Relaxed structures from a DFT study of N on O's site near the interface of Al2O3 on GaN(0001)

They can include metastable forms and reference structures, such as a clean host or a free molecule. Learned potentials proposed many of the starting structures, and made any amorphous part.

A periodic cell (Al52Ga75H4N76O78, charge +1), relaxed in r2SCAN:
285
Lattice="11.4785 0 0 -0.4415 11.47 0 -0.3313 -0.3754 23.6772" pbc="T T T"
N 7.913 5.485 0.041
N 0.807 10.076 0.038
N 8.78 2.443 0.119
N 2.56 3.998 0.051
N 10.997 4.76 0.1
N 6.993 8.554 0.146
N 6.564 0.174 0.233
N 0.366 1.677 0.192
N 4.782 6.274 0.185
N 1.716 7.059 0.249
N 3.93 9.378 0.182
N 10.079 7.819 0.284
N 9.182 10.883 0.279
Ga 5.191 1.483 0.687
Ga 2.176 2.201 0.713
Ga 7.397 3.732 0.687
Ga 2.561 10.628 0.744
Ga 10.511 2.998 0.779
Ga 4.337 4.478 0.756
Ga 1.257 5.239 0.793
Ga 9.626 5.989 0.803
Ga 6.597 6.748 0.776
Ga 3.509 7.583 0.822
Ga 0.369 8.346 0.841
Ga 5.696 9.827 0.828
Ga 10.99 11.332 0.805
Ga 8.326 0.721 0.861
Ga 8.716 9.072 0.883
N 5.204 1.446 2.664
N 2.13 2.207 2.673
N 10.524 2.972 2.724
N 7.416 3.727 2.674
N 4.325 4.491 2.71
N 1.25 5.263 2.733
N 9.64 6.01 2.749
N 6.556 6.786 2.73
N 2.557 10.628 2.703
N 10.973 11.375 2.742
N 8.308 0.69 2.782
N 3.457 7.568 2.755
N 0.375 8.329 2.77
N 8.745 9.088 2.803
N 5.668 9.856 2.761
Ga 3.448 0.94 3.346
Ga 5.658 3.219 3.338
Ga 6.525 0.186 3.372
Ga 0.372 1.697 3.366
Ga 8.747 2.484 3.375
Ga 2.567 3.979 3.366
Ga 10.967 4.748 3.392
Ga 7.864 5.499 3.362
Ga 4.783 6.277 3.357
Ga 1.694 7.043 3.396
Ga 10.079 7.8 3.392
Ga 6.977 8.569 3.405
Ga 3.886 9.362 3.373
Ga 0.814 10.112 3.405
Ga 9.199 10.881 3.403
N 6.525 0.185 5.317
N 3.432 0.939 5.302
N 0.358 1.695 5.32
N 8.75 2.473 5.327
N 5.651 3.228 5.294
N 2.549 3.985 5.321
N 10.955 4.749 5.342
N 7.859 5.518 5.311
N 4.768 6.292 5.309
N 1.674 7.043 5.343
N 10.073 7.808 5.339
N 6.975 8.589 5.345
N 3.874 9.36 5.322
N 0.795 10.108 5.346
N 9.196 10.882 5.347
Ga 4.323 4.504 5.929
Ga 6.538 6.796 5.949
Ga -0.077 -0.082 5.994
Ga 8.297 0.684 5.96
Ga 5.192 1.452 5.951
Ga 2.113 2.204 5.978
Ga 10.518 2.963 5.982
Ga 7.414 3.739 5.953
Ga 1.234 5.262 5.992
Ga 9.62 6.025 5.965
Ga 3.442 7.57 5.954
Ga 0.354 8.324 5.987
Ga 8.754 9.092 5.972
Ga 5.641 9.871 5.957
Ga 2.553 10.633 5.978
N -0.07 -0.089 7.95
N 8.293 0.675 7.91
N 5.171 1.457 7.897
N 2.095 2.205 7.94
N 10.516 2.954 7.944
N 7.409 3.743 7.903
N 4.309 4.517 7.873
N 9.606 6.025 7.914
N 6.536 6.817 7.894
N 3.427 7.58 7.905
N 0.348 8.321 7.941
N 8.764 9.095 7.92
N 5.629 9.885 7.903
N 2.533 10.636 7.927
N 1.216 5.264 7.963
Ga 6.51 0.207 8.543
Ga 8.731 2.457 8.539
Ga 5.628 3.241 8.508
Ga 2.569 3.982 8.547
Ga 7.838 5.533 8.55
Ga 4.765 6.303 8.493
Ga 6.975 8.621 8.507
Ga 3.861 9.372 8.542
Ga 3.42 0.938 8.589
Ga 0.348 1.675 8.632
Ga 10.9 4.752 8.574
Ga 1.675 7.062 8.571
Ga 10.065 7.794 8.576
Ga 0.792 10.092 8.616
Ga 9.195 10.886 8.566
N 5.611 3.266 10.438
N 4.766 6.324 10.423
N 6.979 8.674 10.44
N 6.48 0.255 10.486
N 3.388 0.939 10.55
N 8.72 2.463 10.479
N 2.584 3.983 10.512
N 7.798 5.544 10.511
N 10.061 7.765 10.532
N 3.841 9.391 10.489
N 9.213 10.897 10.509
N 0.335 1.649 10.637
N 10.86 4.753 10.552
N 1.684 7.041 10.558
N 0.797 10.036 10.588
Ga 7.372 3.733 11.046
Ga 1.208 5.228 10.992
Ga 10.453 2.938 11.134
Ga 4.355 4.564 11.084
Ga 6.499 6.882 11.06
Ga 3.474 7.599 11.077
Ga 8.764 9.124 11.067
Ga 5.626 9.935 11.051
Ga 8.27 0.672 11.16
Ga 5.148 1.522 11.16
Ga 2.112 2.225 11.217
Ga 0.328 8.253 11.24
Ga 2.529 10.632 11.225
Ga 9.518 6.034 11.251
Ga -0.525 11.284 11.292
H 8.301 0.586 12.688
O 1.073 5.058 12.829
O 6.541 7.409 12.828
O 7.271 3.413 12.874
O 3.842 7.531 12.886
O 9.047 8.993 12.903
O 5.328 10.024 12.873
O 4.832 1.875 12.951
O 4.678 4.748 12.964
O 1.809 2.484 13.069
O 10.349 3.026 13.081
O 8.981 6.164 13.106
O -0.284 10.732 13.104
O 2.535 10.897 13.13
O 0.206 7.895 13.161
Al 8.099 7.717 13.636
Al 5.558 3.289 13.755
Al 0.461 3.626 13.76
Al 5.258 8.406 13.795
Al 8.667 2.927 13.878
Al 3.985 6.099 13.915
Al 0.814 6.415 13.918
Al 4.174 10.928 13.92
Al 10.533 9.219 14.048
Al 1.095 11.163 14.322
Al 2.744 2.421 14.591
O 8.552 1.324 14.676
O -0.347 5.302 14.799
O 2.389 6.218 14.769
Al 9.284 5.755 14.854
O 6.93 8.655 14.852
O 4.219 9.445 14.958
O 5.442 0.497 15.074
O 0.336 0.823 15.133
O 4.084 3.502 15.08
O 5.048 6.883 15.054
O 9.619 7.64 15.069
Al 10.055 0.501 15.248
O 6.634 2.999 15.226
O 8.957 4.034 15.189
O 9.381 10.243 15.211
O 2.915 0.804 15.344
O 0.663 9.672 15.269
O 1.256 3.203 15.374
Al 6.955 1.201 15.599
O 7.499 5.96 15.64
Al 7.891 9.688 15.964
Al 6.467 7.338 16.105
Al 7.431 4.247 16.29
Al 0.433 2.023 16.548
Al 2.392 6.508 16.519
Al 4.415 0.876 16.56
Al -0.235 5.103 16.587
Al 4.032 9.172 16.645
O 7.218 11.16 16.597
O 10.167 1.452 16.712
Al 4.292 3.928 16.796
Al 9.587 7.655 16.926
O 2.536 8.243 16.858
Al 0.942 9.159 16.929
O 9.687 5.885 16.992
O 0.737 6.446 16.959
O 7.946 8.294 17.074
O 6.092 1.504 17.239
O 5.303 8.079 17.336
O -0.213 3.574 17.436
O 5.899 4.513 17.378
O 3.249 5.263 17.42
O 3.699 2.361 17.469
O 10.748 8.867 17.477
O 3.94 10.758 17.46
O 8.473 3.852 17.787
Al 9.568 2.51 17.923
Al 7.132 0.472 18.12
N 0.857 1.587 18.519
O 1.536 9.904 18.513
Al 9.092 5.392 18.717
O 8.531 1.284 18.806
O 9.704 7.208 19.119
Al 5.078 7.7 19.053
O 10.886 1.888 19.201
Al 5.971 4.675 19.19
Al 10.197 9.139 19.195
Al 3.529 2.4 19.268
Al 0.486 3.428 19.294
O 8.602 10.107 19.267
Al 4.033 10.671 19.332
O 5.864 10.878 19.265
Al 1.436 -0.046 19.369
O 2.276 3.744 19.358
O 10.76 4.888 19.448
Al 2.982 5.392 19.371
O 4.706 6.02 19.425
O 3.742 8.821 19.419
O 3.281 0.613 19.525
O 1.712 6.65 19.471
O -0.676 10.832 19.461
Al 9.808 0.33 19.616
O 5.016 3.27 19.75
O 7.583 5.228 19.733
Al 1.944 8.455 19.661
Al -0.146 6.617 19.837
O 6.497 8.126 19.929
Al 7.045 9.739 19.871
O 0.143 8.444 20.112
O 1.566 -0.274 21.22
O 0.57 3.532 21.243
O 3.086 5.156 21.316
O 3.951 10.654 21.293
O 9.367 0.615 21.364
O 6.773 2.02 21.394
O 3.433 2.287 21.424
O 9.007 3.806 21.546
O 2.06 8.668 21.477
Al 5.354 2.966 21.636
O 5.857 4.795 21.588
O 10.816 6.262 21.567
O 7.242 9.786 21.631
Al 3.155 0.456 21.727
Al 7.65 5.132 21.676
O 8.038 6.923 21.728
O 4.85 7.659 21.744
O 10.008 9.228 21.704
Al 2.263 3.656 21.845
Al 0.474 9.564 21.781
Al 8.389 2.098 21.919
Al 10.656 4.463 21.889
Al 6.656 8.078 21.888
Al 4.515 5.912 22.01
Al 3.684 9.022 22.007
Al 9.657 7.487 22.136
Al 8.782 10.471 22.146
H 0.019 1.278 22.848
H 6.276 -0.218 22.889
H 1.382 6.716 22.906
N 3.118 0.529 23.656
N 5.286 2.868 23.651

A periodic cell (Al52Ga75H4N76O78, charge +1, net moment 2 μB), relaxed in r2SCAN:
285
Lattice="11.4785 0 0 -0.4415 11.47 0 -0.3313 -0.3754 23.6772" pbc="T T T"
N 2.549 3.989 0.048
N 0.809 10.074 0.045
N 8.769 2.454 0.132
N 10.977 4.774 0.145
N 7.892 5.495 0.052
N 6.556 0.172 0.234
N 0.353 1.679 0.196
N 4.761 6.264 0.177
N 6.978 8.555 0.152
N 3.923 9.366 0.187
N 1.702 7.054 0.254
N 10.062 7.828 0.302
N 9.17 10.889 0.279
Ga 5.181 1.477 0.685
Ga 2.168 2.192 0.709
Ga 7.385 3.738 0.696
Ga 10.498 2.999 0.797
Ga 4.324 4.469 0.756
Ga 1.253 5.234 0.804
Ga 9.6 6.002 0.825
Ga 6.575 6.749 0.779
Ga 3.496 7.575 0.827
Ga 0.358 8.346 0.848
Ga 5.685 9.827 0.833
Ga 2.559 10.62 0.751
Ga 10.979 11.328 0.805
Ga 8.317 0.726 0.862
Ga 8.698 9.083 0.891
N 5.195 1.442 2.663
N 2.122 2.201 2.671
N 10.514 2.969 2.737
N 7.405 3.727 2.681
N 4.316 4.486 2.71
N 1.244 5.258 2.741
N 6.542 6.785 2.734
N 2.551 10.622 2.707
N 10.963 11.37 2.742
N 8.297 0.69 2.784
N 9.624 6.012 2.766
N 3.447 7.563 2.758
N 0.365 8.325 2.776
N 8.732 9.089 2.81
N 5.658 9.854 2.765
Ga 3.441 0.935 3.346
Ga 5.648 3.214 3.339
Ga 6.516 0.183 3.374
Ga 0.364 1.692 3.367
Ga 8.735 2.481 3.382
Ga 2.559 3.973 3.368
Ga 10.956 4.748 3.395
Ga 7.849 5.498 3.371
Ga 4.772 6.272 3.361
Ga 1.685 7.04 3.399
Ga 10.067 7.803 3.399
Ga 6.964 8.567 3.412
Ga 3.879 9.356 3.377
Ga 0.805 10.108 3.405
Ga 9.187 10.881 3.406
N 6.518 0.18 5.32
N 3.426 0.933 5.302
N 0.349 1.688 5.32
N 8.737 2.467 5.333
N 5.644 3.222 5.295
N 2.543 3.98 5.322
N 10.945 4.747 5.344
N 7.848 5.513 5.319
N 4.761 6.287 5.312
N 1.668 7.038 5.343
N 10.063 7.805 5.344
N 3.87 9.353 5.325
N 0.787 10.101 5.344
N 9.183 10.878 5.349
N 6.966 8.585 5.352
Ga 4.318 4.497 5.929
Ga 11.391 -0.091 5.99
Ga 8.286 0.678 5.969
Ga 5.187 1.446 5.951
Ga 2.105 2.196 5.974
Ga 10.507 2.96 5.977
Ga 7.404 3.735 5.961
Ga 1.226 5.258 5.988
Ga 9.611 6.021 5.968
Ga 6.53 6.793 5.957
Ga 3.435 7.564 5.955
Ga 0.346 8.317 5.988
Ga 8.745 9.088 5.979
Ga 5.635 9.869 5.966
Ga 2.546 10.624 5.973
N -0.083 -0.105 7.94
N 8.281 0.666 7.921
N 5.168 1.452 7.896
N 2.089 2.195 7.934
N 10.505 2.95 7.935
N 7.399 3.737 7.912
N 4.31 4.511 7.872
N 9.598 6.019 7.916
N 6.533 6.813 7.901
N 3.423 7.571 7.904
N 0.341 8.309 7.94
N 8.758 9.086 7.926
N 5.626 9.884 7.914
N 2.527 10.623 7.918
N 1.209 5.26 7.956
Ga 8.724 2.449 8.54
Ga 5.62 3.231 8.516
Ga 2.565 3.98 8.527
Ga 4.762 6.298 8.495
Ga 6.971 8.616 8.518
Ga 3.857 9.362 8.541
Ga 6.499 0.207 8.567
Ga 3.419 0.922 8.571
Ga 0.331 1.662 8.606
Ga 10.895 4.746 8.569
Ga 7.835 5.527 8.559
Ga 1.672 7.057 8.572
Ga 10.06 7.785 8.584
Ga 0.785 10.08 8.607
Ga 9.186 10.876 8.574
N 4.769 6.319 10.422
N 6.456 0.267 10.523
N 3.386 0.915 10.527
N 8.714 2.452 10.479
N 5.601 3.251 10.454
N 2.586 3.981 10.484
N 10.86 4.742 10.543
N 7.801 5.532 10.524
N 10.059 7.752 10.538
N 6.976 8.669 10.451
N 3.844 9.379 10.483
N 9.203 10.886 10.518
N 0.312 1.628 10.594
N 1.689 7.034 10.557
N 0.794 10.019 10.571
Ga 7.37 3.72 11.046
Ga 1.209 5.221 10.977
Ga 2.093 2.204 11.115
Ga 10.451 2.926 11.117
Ga 4.35 4.562 11.08
Ga 6.502 6.872 11.068
Ga 3.479 7.593 11.083
Ga 8.764 9.111 11.086
Ga 5.621 9.929 11.057
Ga 8.265 0.666 11.176
Ga 5.098 1.532 11.192
Ga 0.328 8.24 11.249
Ga 2.524 10.608 11.21
Ga 9.525 6.019 11.268
Ga -0.524 11.265 11.286
H 8.307 0.588 12.704
O 1.087 5.029 12.812
O 6.577 7.378 12.839
O 1.827 2.406 12.941
O 7.27 3.363 12.872
O 4.727 4.782 12.946
O 3.881 7.54 12.889
O 9.065 8.973 12.917
O 5.343 10.009 12.878
O 4.634 2.019 12.993
O 10.378 3.015 13.063
O 9.026 6.138 13.134
O -0.244 10.673 13.075
O 2.557 10.844 13.106
O 0.218 7.851 13.156
Al 0.552 3.539 13.676
Al 8.139 7.683 13.654
Al 5.589 3.342 13.776
Al 5.31 8.394 13.799
Al 8.701 2.928 13.877
Al 4.026 6.105 13.909
Al 0.838 6.376 13.918
Al 4.166 10.869 13.946
Al 10.562 9.202 14.061
Al 2.974 2.342 14.322
Al 1.109 11.124 14.309
O 8.594 1.334 14.697
O 2.431 6.186 14.743
O 6.96 8.631 14.848
O -0.29 5.315 14.858
Al 9.355 5.751 14.902
O 5.479 0.506 15.007
O 0.356 0.838 15.037
O 4.283 9.424 14.981
O 4.145 3.52 15.064
O 5.074 6.866 15.075
O 9.614 7.65 15.097
O 2.996 0.765 15.245
O 6.665 2.992 15.227
O 1.428 3.184 15.197
O 8.964 4.044 15.174
O 9.425 10.277 15.21
Al 10.1 0.54 15.288
O 0.687 9.612 15.253
Al 6.983 1.192 15.575
O 7.532 5.962 15.706
Al 7.941 9.674 15.926
Al 6.495 7.34 16.128
Al 7.451 4.237 16.289
Al 0.568 2.132 16.365
Al 4.439 0.862 16.524
Al 2.479 6.516 16.475
O 7.221 11.125 16.543
Al -0.109 5.208 16.644
O 10.29 1.634 16.676
Al 4.105 9.178 16.667
Al 4.282 3.9 16.782
O 0.769 6.709 16.837
O 2.664 8.217 16.828
Al 0.952 8.911 16.87
O 9.756 5.88 16.991
Al 9.578 7.658 16.991
O 7.948 8.324 17.09
O 6.11 1.466 17.209
O 0.196 3.671 17.449
O 5.889 4.486 17.376
O 3.175 5.198 17.427
O 5.348 8.068 17.366
O 3.74 2.329 17.471
O 10.73 8.912 17.45
O 3.976 10.761 17.473
N 1.343 1.111 17.803
O 8.514 3.854 17.776
Al 9.526 2.459 17.992
Al 7.125 0.391 18.069
O 1.559 9.744 18.478
O 8.52 1.181 18.729
Al 9.07 5.402 18.697
O 9.681 7.253 19.062
Al 5.09 7.67 19.073
Al 10.25 9.255 19.145
Al 5.953 4.668 19.182
Al 1.566 -0.174 19.258
Al 3.558 2.355 19.266
O 5.905 10.816 19.256
O -0.611 10.988 19.329
O 10.67 2.171 19.364
Al 0.338 3.53 19.35
O 2.197 3.586 19.391
O 10.721 4.981 19.404
Al 2.932 5.311 19.363
O 4.665 5.992 19.402
O 3.759 8.79 19.446
O 8.686 10.143 19.368
Al 4.092 10.626 19.357
O 1.657 6.599 19.458
O 3.332 0.568 19.559
Al 9.886 0.486 19.663
O 7.564 5.234 19.718
Al 1.957 8.395 19.673
O 5.002 3.266 19.757
Al -0.21 6.668 19.851
O 6.513 8.106 19.943
Al 7.114 9.705 19.87
O 0.125 8.48 20.114
O 1.159 11.132 21.157
O 0.539 3.643 21.281
O 3.081 5.117 21.281
O 3.975 10.618 21.311
O 9.38 0.647 21.401
O 6.785 2.039 21.39
O 3.433 2.261 21.437
O 2.058 8.604 21.488
Al 5.351 2.961 21.645
O 8.991 3.849 21.578
O 5.849 4.792 21.585
O 10.779 6.296 21.575
O 7.248 9.777 21.639
Al 3.165 0.425 21.715
Al 7.636 5.145 21.68
O 8.032 6.929 21.738
O 4.847 7.635 21.742
O 10.03 9.254 21.743
Al 2.245 3.635 21.836
Al 0.484 9.542 21.791
Al 8.397 2.127 21.933
Al 6.646 8.079 21.896
Al 10.624 4.509 21.958
Al 4.497 5.894 22
Al 3.681 8.99 22.012
Al 8.781 10.486 22.139
Al 9.636 7.522 22.159
H 6.27 -0.229 22.89
H -0.012 1.284 22.852
H 1.37 6.713 22.912
N 3.108 0.515 23.65
N 5.279 2.864 23.653

A periodic cell (Al52Ga75H4N76O78, net moment 1 μB), relaxed in r2SCAN:
285
Lattice="11.4785 0 0 -0.4415 11.47 0 -0.3313 -0.3754 23.6772" pbc="T T T"
N 7.899 5.494 0.049
N 0.805 10.081 0.041
N 8.768 2.454 0.132
N 2.549 3.994 0.07
N 10.981 4.774 0.135
N 6.989 8.551 0.148
N 6.559 0.176 0.233
N 0.357 1.682 0.195
N 4.768 6.263 0.165
N 1.708 7.057 0.245
N 3.933 9.374 0.174
N 10.074 7.821 0.285
N 9.169 10.883 0.277
Ga 5.186 1.483 0.69
Ga 2.172 2.192 0.715
Ga 7.389 3.741 0.692
Ga 2.562 10.622 0.738
Ga 10.5 3.001 0.786
Ga 4.33 4.474 0.757
Ga 1.252 5.24 0.8
Ga 9.606 6.001 0.813
Ga 6.58 6.748 0.768
Ga 3.506 7.58 0.806
Ga 0.365 8.352 0.834
Ga 5.694 9.827 0.821
Ga 10.979 11.33 0.796
Ga 8.321 0.726 0.857
Ga 8.71 9.075 0.88
N 5.201 1.446 2.669
N 2.125 2.204 2.677
N 10.518 2.973 2.731
N 7.411 3.731 2.683
N 4.32 4.492 2.714
N 1.245 5.264 2.739
N 6.546 6.787 2.728
N 3.453 7.567 2.745
N 2.555 10.624 2.702
N 10.966 11.375 2.738
N 8.302 0.692 2.781
N 9.63 6.015 2.758
N 0.37 8.329 2.766
N 8.739 9.089 2.803
N 5.665 9.857 2.757
Ga 3.446 0.937 3.343
Ga 5.653 3.219 3.339
Ga 6.521 0.185 3.37
Ga 0.366 1.695 3.363
Ga 8.74 2.485 3.377
Ga 2.562 3.978 3.365
Ga 10.959 4.751 3.391
Ga 7.855 5.502 3.365
Ga 4.777 6.278 3.355
Ga 1.691 7.045 3.39
Ga 10.074 7.803 3.391
Ga 6.97 8.569 3.403
Ga 3.885 9.359 3.367
Ga 0.81 10.112 3.397
Ga 9.192 10.882 3.398
N 6.522 0.184 5.316
N 3.431 0.939 5.299
N 0.352 1.695 5.317
N 8.743 2.472 5.33
N 5.648 3.228 5.295
N 2.546 3.986 5.319
N 10.95 4.751 5.341
N 7.854 5.519 5.315
N 4.765 6.293 5.308
N 1.673 7.043 5.335
N 10.069 7.808 5.337
N 6.971 8.589 5.345
N 3.875 9.357 5.317
N 0.792 10.106 5.339
N 9.187 10.882 5.344
Ga 5.192 1.451 5.949
Ga 4.32 4.504 5.927
Ga -0.083 -0.085 5.984
Ga 8.29 0.682 5.963
Ga 2.109 2.203 5.972
Ga 10.512 2.966 5.979
Ga 7.409 3.741 5.958
Ga 1.23 5.264 5.988
Ga 9.617 6.026 5.968
Ga 6.534 6.798 5.953
Ga 3.438 7.569 5.951
Ga 0.351 8.32 5.981
Ga 8.75 9.09 5.971
Ga 5.64 9.872 5.961
Ga 2.553 10.63 5.967
N -0.078 -0.095 7.934
N 8.283 0.673 7.915
N 5.173 1.46 7.894
N 2.093 2.206 7.93
N 10.51 2.959 7.937
N 7.405 3.746 7.907
N 4.31 4.519 7.868
N 9.606 6.024 7.915
N 6.537 6.818 7.897
N 3.424 7.578 7.899
N 0.346 8.312 7.93
N 8.762 9.087 7.917
N 5.63 9.889 7.908
N 2.538 10.633 7.912
N 1.213 5.267 7.954
Ga 8.728 2.456 8.538
Ga 5.624 3.242 8.513
Ga 2.566 3.989 8.537
Ga 4.764 6.305 8.494
Ga 6.976 8.622 8.515
Ga 3.862 9.366 8.54
Ga 6.5 0.212 8.566
Ga 3.421 0.936 8.573
Ga 0.339 1.672 8.61
Ga 10.903 4.755 8.58
Ga 7.842 5.535 8.559
Ga 1.674 7.061 8.578
Ga 10.067 7.791 8.586
Ga 0.792 10.083 8.59
Ga 9.187 10.878 8.561
N 5.606 3.269 10.442
N 4.77 6.329 10.416
N 6.98 8.675 10.445
N 6.458 0.269 10.521
N 3.387 0.937 10.526
N 8.717 2.461 10.475
N 2.586 3.992 10.491
N 7.81 5.543 10.521
N 10.068 7.758 10.539
N 3.848 9.38 10.481
N 0.804 10.023 10.54
N 9.198 10.884 10.498
N 0.321 1.639 10.597
N 10.869 4.752 10.553
N 1.689 7.04 10.559
Ga 7.372 3.732 11.043
Ga 1.215 5.23 11.012
Ga 10.455 2.935 11.127
Ga 4.351 4.575 11.09
Ga 6.502 6.877 11.063
Ga 3.478 7.594 11.097
Ga 8.767 9.112 11.091
Ga 5.624 9.929 11.064
Ga 8.269 0.67 11.162
Ga 5.108 1.549 11.195
Ga 2.098 2.225 11.155
Ga 2.528 10.622 11.186
Ga -0.526 11.265 11.244
Ga 9.531 6.027 11.285
Ga 0.335 8.255 11.26
H 8.327 0.583 12.688
O 1.112 5.043 12.848
O 6.575 7.379 12.828
O 7.262 3.399 12.869
O 4.703 4.816 12.943
O 3.847 7.516 12.904
O 9.064 8.947 12.914
O 5.331 9.98 12.883
O 4.669 2.046 12.964
O 1.811 2.472 12.977
O 10.348 3.045 13.049
O -0.254 10.628 12.991
O 2.548 10.868 13.072
O 9.028 6.129 13.152
O 0.229 7.856 13.163
Al 8.132 7.667 13.655
Al 5.569 3.373 13.765
Al 0.492 3.573 13.757
Al 5.297 8.356 13.809
Al 8.681 2.93 13.861
Al 4.14 10.832 13.938
Al 3.959 6.095 13.967
Al 0.817 6.383 13.954
Al 10.577 9.195 14.071
Al 1.057 11.201 14.203
Al 2.89 2.421 14.404
O 8.536 1.333 14.67
O 0.234 0.92 14.802
O -0.295 5.231 14.842
O 2.373 6.259 14.841
Al 9.344 5.741 14.946
O 6.97 8.607 14.855
O 5.429 0.488 14.994
O 4.098 3.616 15.04
O 4.241 9.387 14.972
O 5.085 6.859 15.056
O 9.709 7.633 15.11
Al 10.036 0.51 15.21
O 2.942 0.813 15.214
O 6.617 2.987 15.225
O 8.964 4.008 15.181
O 0.657 9.774 15.222
O 9.4 10.249 15.168
O 1.365 3.147 15.299
Al 6.938 1.172 15.565
O 7.517 5.929 15.662
Al 7.953 9.641 15.952
Al 6.506 7.317 16.127
Al 7.452 4.205 16.29
Al 0.582 1.841 16.38
Al 4.393 0.857 16.506
O 7.197 11.096 16.528
Al -0.169 4.96 16.636
Al 2.306 6.587 16.601
O 10.27 1.39 16.707
Al 4.002 9.122 16.654
Al 4.276 3.97 16.766
O 9.72 5.813 16.937
O 2.451 8.329 16.875
Al 9.723 7.64 17.014
Al 0.934 9.73 16.995
O 0.701 6.334 17.11
O 8.02 8.264 17.072
O 6.072 1.43 17.197
O 5.309 8.048 17.344
O 3.728 2.374 17.401
O 5.903 4.495 17.376
O 3.888 10.739 17.43
N 1.275 0.447 17.477
O 0.003 3.408 17.479
O 3.219 5.276 17.451
O 10.813 9.003 17.485
O 8.528 3.778 17.762
Al 9.628 2.413 17.961
Al 7.115 0.381 18.061
Al 9.079 5.345 18.649
O 8.509 1.174 18.726
O 1.684 9.821 18.736
O 9.735 7.228 18.976
Al 5.104 7.651 19.062
Al 3.55 2.38 19.18
Al 5.963 4.656 19.183
Al 10.243 9.237 19.182
O 5.838 10.798 19.216
Al 1.517 -0.085 19.292
O 2.175 3.578 19.348
Al 3.974 10.604 19.311
O 10.663 2.097 19.443
Al 0.319 3.458 19.377
O 10.722 4.925 19.388
Al 2.947 5.299 19.362
O 4.694 5.98 19.445
O 8.649 10.116 19.36
O 1.703 6.581 19.54
O 3.785 8.739 19.485
O -0.638 10.942 19.477
O 3.297 0.648 19.551
Al 9.845 0.455 19.679
O 4.981 3.266 19.739
O 7.585 5.212 19.7
Al 1.964 8.365 19.717
Al -0.17 6.625 19.779
O 6.526 8.093 19.932
Al 7.062 9.718 19.862
O 0.118 8.436 20.128
O 1.581 -0.259 21.221
O 0.553 3.62 21.294
O 3.1 5.085 21.287
O 3.934 10.635 21.281
O 9.328 0.624 21.415
O 6.762 2.035 21.399
O 3.455 2.283 21.5
O 10.772 6.267 21.529
O 2.047 8.626 21.521
Al 5.324 2.954 21.641
O 8.989 3.832 21.582
O 5.864 4.777 21.58
O 7.212 9.779 21.636
Al 3.163 0.457 21.722
Al 7.648 5.134 21.662
O 8.041 6.92 21.726
O 10.011 9.244 21.735
O 4.858 7.636 21.756
Al 0.48 9.579 21.77
Al 8.379 2.115 21.926
Al 2.255 3.628 21.864
Al 10.627 4.496 21.939
Al 6.652 8.069 21.882
Al 4.512 5.889 21.976
Al 3.686 9.003 21.988
Al 9.657 7.503 22.133
Al 8.757 10.467 22.135
H 6.272 -0.218 22.889
H 0.006 1.281 22.851
H 1.372 6.719 22.902
N 3.118 0.522 23.668
N 5.285 2.869 23.668
